Calculated properties

With r²SCAN+U, we obtain for RbKCrO₃ [#2] a magnetic moment per atom of 0.3 μB/atom.
With DFT-r2SCAN, we obtain for Ce₄AmN₅ [#139] a magnetic moment per atom of 0.9 μB/atom.
Calculations on Ba₂La₄CuPtO₁₀ [#65] with r²SCAN+U yield a magnetic moment per atom of 0.1 μB/atom.
With DFT-r2SCAN, we obtain for Gd₂CCl [#166] a magnetic moment per atom of 3.7 μB/atom.
With DFT-r2SCAN, we obtain for Sc3Mg3In2 [Pmmm] a magnetic moment per atom of 0.1 μB/atom.
Calculations on Rb3Li2VF8 [P-3m1] with r²SCAN+U yield a magnetic moment per atom of 0.1 μB/atom.
Calculations on CrZrO₄ [#1] with r²SCAN+U yield a magnetic moment per atom of 0.3 μB/atom.
With DFT-r2SCAN, we obtain for Hf₂NbMn₈Al [#156] a magnetic moment per atom of 0.0 μB/atom.
Calculations on Cu₃CrTe₃S [#160] with DFT-r2SCAN yield a magnetic moment per atom of 0.0 μB/atom.
With DFT-r2SCAN, we obtain for Mn2Pd6Ag [C2/m] a magnetic moment per atom of 0.0 μB/atom.
Calculations on Sr21Co14O43 [P-1] with r²SCAN+U yield a magnetic moment per atom of 0.0 μB/atom.
Calculations on VNi2Pt5 [Pbam] with DFT-r2SCAN yield a magnetic moment per atom of 0.1 μB/atom.
Calculations on FeNi₆Zn [#123] with DFT-r2SCAN yield a magnetic moment per atom of 0.8 μB/atom.
With DFT-r2SCAN, we obtain for CePu₂O₆ [#164] a magnetic moment per atom of 0.9 μB/atom.
With DFT-r2SCAN, we obtain for La5Y2Mg [Fmm2] a magnetic moment per atom of 0.1 μB/atom.
With DFT-r2SCAN, we obtain for Ti₂AuZn [#47] a magnetic moment per atom of 0.0 μB/atom.